Compound, Symmetry, Method, Remark, Magnetization M [μ_B/atom]
Mg₃Sb₂, No. 198, r²SCAN+rVV10, -, 0.0
Pb4HfTi3O12, R-3m, HSE06 hybrid DFT, -, 0.0
K₃TaNb₂B₆O₁₈, No. 7, r2SCAN meta-GGA, -, 0.0
ErMg₂S₃, No. 164, r2SCAN meta-GGA, 4f moments left out, 0.0